{"formula": "CdSi(As₁₋ₓPₓ)₂ (x = 0.107)", "sg": "I4̄2d", "case": "randomly mixed alloy", "xc": "DFT-r2SCAN", "mixing energy [meV/atom]": 2.0, "interaction parameter [eV per shared site]": 0.041, "density [g/cm³]": 4.93, "volume above Vegard's law [%]": 0.0}
{"formula": "HgₓMg₁₋ₓTe (x = 0.629)", "sg": "F4̄3m", "case": "randomly mixed alloy", "xc": "r2SCAN+rVV10", "mixing energy [meV/atom]": 11.7, "interaction parameter [eV per shared site]": 0.100, "density [g/cm³]": 6.37, "volume above Vegard's law [%]": -0.1}
{"formula": "InₓAl₁₋ₓSb (x = 0.489)", "sg": "F4̄3m", "case": "randomly mixed alloy", "xc": "r2SCAN+rVV10", "mixing energy [meV/atom]": 6.4, "interaction parameter [eV per shared site]": 0.051, "density [g/cm³]": 5.02, "volume above Vegard's law [%]": -0.3}
{"formula": "ZnSnₓGe₁₋ₓP₂ (x = 0.875)", "sg": "I4̄2d", "case": "randomly mixed alloy", "xc": "DFT-r2SCAN", "mixing energy [meV/atom]": 4.3, "interaction parameter [eV per shared site]": 0.156, "density [g/cm³]": 4.48, "volume above Vegard's law [%]": 0.1}
{"formula": "(GaₓLu₁₋ₓ)₂O₃ (x = 0.9375)", "sg": "C2/m", "case": "randomly mixed alloy", "xc": "DFT-r2SCAN", "mixing energy [meV/atom]": 23.6, "interaction parameter [eV per shared site]": 1.006, "density [g/cm³]": 6.21, "volume above Vegard's law [%]": 0.3}
{"formula": "LuNi0.75Co0.25O3", "sg": "Pnma", "case": "random alloy", "xc": "r2SCAN+U", "mixing energy [meV/atom]": 6.1, "interaction parameter [eV per shared site]": 0.163, "net spin moment [μB/atom]": 0.15, "density [g/cm³]": 9.14, "volume above Vegard's law [%]": 0.4}
{"formula": "Co₂FeAl₀.₇₅Si₀.₂₅", "sg": "Fm3̄m", "case": "randomly mixed alloy", "xc": "DFT-r2SCAN", "mixing energy [meV/atom]": -15.4, "interaction parameter [eV per shared site]": -0.329, "net spin moment [μB/atom]": 1.31, "density [g/cm³]": 7.43, "volume above Vegard's law [%]": -0.1}
{"formula": "VNbGaC", "sg": "P6₃/mmc", "case": "randomly mixed alloy", "xc": "DFT-r2SCAN", "mixing energy [meV/atom]": 33.4, "interaction parameter [eV per shared site]": 0.267, "density [g/cm³]": 7.11, "volume above Vegard's law [%]": 0.8}